ThNF [R-3m, #166], +2.25% biaxial strain in the (0001) plane by PBEsol -> frequency of the lowest Γ-point optical mode (negative values denote imaginary frequencies) 97.30 1/cm
Ga3AlN2As2 [Cm], on the lattice of Ga3AlN2P2 by PBEsol -> frequency of the lowest Γ-point optical mode (negative values denote imaginary frequencies) 39.41 1/cm
Nb2CuSb3 [P-4m2, #115], +1.5% uniaxial strain along [001], other dimensions held by r2SCAN -> frequency of the lowest Γ-point optical mode (negative values denote imaginary frequencies) 88.16 1/cm
MgLaCu2Zn2 [P-3m1] by PBEsol -> frequency of the lowest Γ-point optical mode (negative values denote imaginary frequencies) 76.71 1/cm
Mg2ZnN2 [I4/mmm], at 8 GPa by PBEsol -> frequency of the lowest Γ-point optical mode (negative values denote imaginary frequencies) 159.1 1/cm, average κ_L at 300 K 26.34 W m⁻¹ K⁻¹, κ_ph(300 K) perpendicular to the c axis 25.76 W m⁻¹ K⁻¹, κ_L along the c axis at 300 K 27.51 W m⁻¹ K⁻¹, average κ_L at 300 K (isotopically pure) 28.52 W m⁻¹ K⁻¹
AgCuSrGeS3Se [P1, #1], at 2 GPa by PBEsol -> frequency of the lowest Γ-point optical mode (negative values denote imaginary frequencies) 43.25 1/cm
GaV [Cmcm, #63], -0.75% biaxial strain in the (001) plane by CHGNet 0.3.0 (machine-learned potential) -> frequency of the lowest Γ-point optical mode (negative values denote imaginary frequencies) 52.80 1/cm
InAlZn4Sr2Si2 [C2, #5] by PET-MAD-S 1.6 (machine-learned potential) -> frequency of the lowest Γ-point optical mode (negative values denote imaginary frequencies) 72.78 1/cm
GaZnY2 [P4/mmm, #123] by MACE-MPA-0 (machine-learned potential) -> frequency of the lowest Γ-point optical mode (negative values denote imaginary frequencies) 96.02 1/cm
PdV5 [P4/mmm, #123] by PBEsol -> frequency of the lowest Γ-point optical mode (negative values denote imaginary frequencies) 72.49 1/cm
Au2Ca2SeTeF2 [P4mm, #99] by SevenNet-0 (machine-learned potential) -> frequency of the lowest Γ-point optical mode (negative values denote imaginary frequencies) -75.40 1/cm
NaAgGa2S2Te2 [C2] by PBEsol -> frequency of the lowest Γ-point optical mode (negative values denote imaginary frequencies) 40.99 1/cm
Mg4N2Se [Cmcm, #63] by PBEsol -> frequency of the lowest Γ-point optical mode (negative values denote imaginary frequencies) 97.97 1/cm
Ba2CdIn2O6 [C2/m] by r2SCAN -> frequency of the lowest Γ-point optical mode (negative values denote imaginary frequencies) -111.5 1/cm, mean high-frequency relative permittivity 4.474, long-wavelength refractive index n_∞ averaged over polarisation directions 2.115
RhSn2 [Fm-3m] by SevenNet-0 (machine-learned potential) -> frequency of the lowest Γ-point optical mode (negative values denote imaginary frequencies) 112.4 1/cm
SnPbSi6 [P-42m] by GFN1-xTB (tight binding) -> frequency of the lowest Γ-point optical mode (negative values denote imaginary frequencies) 39.86 1/cm
PbSi4C [Imm2, #44], -3.6% uniaxial strain along [010], other dimensions held by PET-OMat-S (machine-learned potential) -> frequency of the lowest Γ-point optical mode (negative values denote imaginary frequencies) 73.27 1/cm
hexagonal GaInO3 [P6_3/mmc, #194] by PBEsol -> frequency of the lowest Γ-point optical mode (negative values denote imaginary frequencies) 82.22 1/cm, average κ_L at 300 K 21.16 W m⁻¹ K⁻¹, κ_ph(300 K) perpendicular to the c axis 21.87 W m⁻¹ K⁻¹, κ_L along the c axis at 300 K 19.73 W m⁻¹ K⁻¹, average κ_L at 300 K (isotopically pure) 21.25 W m⁻¹ K⁻¹
PdPt3 [I4/mmm, #139], -1.5% biaxial strain in the (001) plane by HSE06 -> frequency of the lowest Γ-point optical mode (negative values denote imaginary frequencies) 69.68 1/cm
Ir4Cu3Ge2 [P-3m1, #164], on the lattice of Cu3Co4Ge2 by MACE-MPA-0 (machine-learned potential) -> frequency of the lowest Γ-point optical mode (negative values denote imaginary frequencies) 100.2 1/cm
ZnBa2Si [R3m, #160] by HSE06 -> frequency of the lowest Γ-point optical mode (negative values denote imaginary frequencies) 54.24 1/cm
Al2MgO4 spinel, -1.2% uniaxial strain along [111] by PBEsol -> frequency of the lowest Γ-point optical mode (negative values denote imaginary frequencies) 252.1 1/cm, mean high-frequency relative permittivity 3.110, long-wavelength refractive index n_∞ averaged over polarisation directions 1.764, birefringence Δn (n_e − n_o) -0.007 [measured: unstrained Al2MgO4 (Fd-3m): electronic permittivity = 2.96 (square of refractive index); unstrained Al2MgO4 (spinel, Fd-3m): refractive index = 1.72 (visible light)]
orthorhombic Cu3Ge, -1.5% uniaxial strain along [001] by MACE-MPA-0 (machine-learned potential) -> frequency of the lowest Γ-point optical mode (negative values denote imaginary frequencies) 83.15 1/cm
GeSi5C2 [Amm2, #38], at 3 GPa by r2SCAN -> frequency of the lowest Γ-point optical mode (negative values denote imaginary frequencies) 86.34 1/cm